Simulation summary

CuAu-ordered Ga0.5Al0.5N, at a pressure of 12 GPa
functional: GW (G0W0@PBE)
computed energy gap: 4.59 eV

MgGeO2 (P4mm), at a pressure of 6 GPa
functional: HSE06@PBE
computed energy gap: 2.10 eV